First-principles data

Formula; Symmetry; System; Method; Remark; Result
amorphous indium gallium zinc oxide with an atomic ratio of In:Ga:Zn = 1:3:6; -; "O atom (bonded to 1 Ga and 2 Zn; 2.97 Å from the defect) at interstitial H (charge -1; as H on metal; nearest metals Zn at 1.7 Å, Ga at 1.9 Å, Zn at 2.1 Å, Ga at 2.4 Å and Zn at 2.9 Å)"; r2SCAN; "such values missed their lab check; a learned potential made the glass; usually not the lowest form at this charge"; "¹⁷O quadrupolar coupling constant C_Q 4.30 MHz; quadrupolar asymmetry 0.65"
the reaction CH3OH* → CH2OH* + H* on Ru(0001) precovered with 1.3 cod per nm²; -; 1.59 nm² cell, cod: 1,5-cyclooctadiene; RPBE//rev-vdW-DF2; not checked against measurements; reaction energy with each species adsorbed separately 0.07 eV
gaseous GeCpCl3; -; name: trichloro(cyclopentadienyl)germane; binary-encounter-Bethe (BEB) theory on G0W0 levels//ωB97X-D3(BJ); not checked against measurements; "electron-impact total ionization cross section (TICS) at 10 eV 0.154 Å²; electron-impact total ionization cross section (TICS) at 12 eV 0.725 Å²; electron-impact total ionization cross section (TICS) at 15 eV 3.63 Å²; electron-impact total ionization cross section (TICS) at 20 eV 9.41 Å²; electron-impact total ionization cross section (TICS) at 30 eV 17.5 Å²; electron-impact total ionization cross section (TICS) at 50 eV 23.8 Å²"
monoclinic ZrO2; -; pair made of a Cl-on-O substitution and an Y-on-Zr substitution, lowest-energy configuration for each charge state; DD-r2SCAN; not checked against measurements; "transition level ε(0/1-) measured from the VBM 5.41 eV; pressure coefficient of ε(0/-1) − EV 23 meV/GPa; pressure derivative of the (0/-1) level depth below the conduction-band minimum -21 meV/GPa"
In2O3 with an amorphous structure; -; "In atom (bonded to 6 O; 3.70 Å from the defect) at an O vacancy holding two H (charge +2; as one H on metal and a hydroxyl; the missing O was bonded to 3 In; nearest metals In at 2.2 Å, In at 2.3 Å, In at 2.4 Å, In at 3.2 Å and In at 3.2 Å)"; HSE06 on r2SCAN geometries; "such values missed their lab check, which had only other elements; a learned potential made the glass"; C_Q(¹¹⁵In) -119 MHz
hydrogen interstitial (H_i) in amorphous Sn-Zn oxide with Sn:Zn = 1:2; -; number of atoms: 154, sample index: 6; HSE06 (relaxed in HSE06); "a learned potential made the glass; not checked against measurements; the RPA puts such levels lower in energy"; "+1/-1 charge-state transition level measured downward from the CBM (each charge at its preferred site, non-hydride configurations excluded at -1) -0.70 eV; energy separation EC − ET for the +1/-1 transition between the lowest-energy sites of the two charge states -0.47 eV"
reaction Rh(acac)(cod)(g) + 19 H2O(g) → Rh(s) + 8 CO2(g) + 5 CO(g) + 57/2 H2(g); -; acac: acetylacetonate, cod: 1,5-cyclooctadiene; optB88-vdW//rev-vdW-DF2; this method missed its lab check, putting depositions too far uphill; "electronic reaction energy ΔEr 14.80 eV; reaction Gibbs energy at 200 °C with all gaseous species at partial pressures of 1 bar -3.02 eV; reaction Gibbs energy at 300 °C with all gaseous species at partial pressures of 1 bar -5.60 eV; reaction Gibbs energy at 400 °C with all gaseous species at partial pressures of 1 bar -8.24 eV"
OsAl; Pm-3m; Pt on Os's site; r2SCAN; not checked against measurements; heat of solution of platinum (references: bulk Pt and bulk Os) -1.70 eV
BAs (F-43m) with Se on 1.56% of the As sites (5.7×10²⁰ cm⁻³); -; periodic array of neutral dopants, at the undoped r2SCAN lattice, no spin-orbit coupling; HSE06 on r2SCAN geometries; not checked against measurements; Fermi level position above the CBM 0.184 eV
cubic ZnS; -; Cl-on-S substitution; r2SCAN; -; "closest chlorine–zinc distance, charge state -1 2.34 Å; Cl dopant offset from the lattice site at q = -1 0.88 Å"
CuAu-ordered GaAlAs2; P-4m2; vanadium (V, which isn't a vacancy) on Ga's site, an ordered alloy; r2SCAN with HSE06 band edges; "such peaks were too low in GaN; this method missed its lab check on levels"; photoluminescence peak energy for radiative recombination of a valence-band hole with the defect in charge state -1 1.44 eV
amorphous In-Ga oxide (In:Ga = 3:1); -; "O atom (of a hydroxyl; neighbours In at 2.13 Å (which has 6 O), Ga at 2.20 Å (5 O), In at 2.25 Å (6 O); H at 0.974 Å; 0.97 Å from the defect) at interstitial H (charge +1; as a hydroxyl; nearest metals Ga at 2.2 Å, In at 2.6 Å, In at 2.6 Å, In at 2.7 Å and In at 2.7 Å), 1 eV broadening, energy scale calibrated to ZnO's measured peak"; LAK with a full core hole on r2SCAN geometries; "not checked against measurements; a learned potential made the glass"; "X-ray absorption cross-section σ at O K-edge peak 1 of 4 1.35 Mb; O K-edge absorption cross section at the 2nd of 4 peaks 0.78 Mb; O K-edge XANES peak cross-section (peak 3 of 4) 0.66 Mb; O K-edge XAS peak cross-section (peak 4 of 4) 0.71 Mb"
SiH3CH3* → CH3* + SiH3* step on Si-terminated C54 TiSi2(111) at an I pre-coverage of 5.9 nm⁻²; -; lateral cell area: 1.36 nm²; optB88-vdW//rev-vdW-DF2; "the same calculation in rev-vdW-DF2 missed its lab check on clean surfaces' barriers; the layer has a lower arrangement that the search missed; DFT didn't follow the whole path"; "barrier height from the adsorbed reactant to the transition state 1.82 eV; energy of the activated complex relative to the reactant in the gas phase 1.38 eV"
cubic BAs; F-43m; Fe on B's site, net spin 5 μB at charge 0 and 4 μB at charge -1; r2SCAN; "the spin is unsure; such energies were too low in their lab check"; "Eem for electron capture at q = 0 (vertical, if radiative) 0.87 eV; Franck-Condon photoionization energy for electron release from charge -1 0.97 eV; classical (Franck-Condon) emission energy for radiative hole capture at charge -1 0.40 eV; vertical optical transition energy for hole ionization at q = 0 0.51 eV"
AlH(CH3)2_ad on the RhAl(110) facet terminated by both Al and Rh in the presence of 15.8 preadsorbed aluminum atoms per nm²; -; lateral cell area: 1.01 nm²; rev-vdW-DF2; this method missed its lab check on clean surfaces; E_ads (negative if bound) -1.49 eV
interstitial Zr in amorphous Cu50Ta50; -; relaxation started from the biggest holes in the network, averaged over sites; RPBE on r2SCAN geometries; "not checked against measurements; a learned potential made the glass; other atoms move most in some hops"; solution energy at the transition state of the lowest-barrier hop (bulk Zr reference) 1.78 eV